Calculated properties

When a C2 Ga2 Nb1 Zr3(11-20) slab (P3m1) (t_film = 4.9 Å) is calculated with r²SCAN+D3(BJ)+SOC, the work function is 3.44 eV. When As substituting for S in MnHgC4N4S4 (I-4) (1 in 8) is calculated with DFT-r2SCAN, the substitutional energy is 1.51 eV.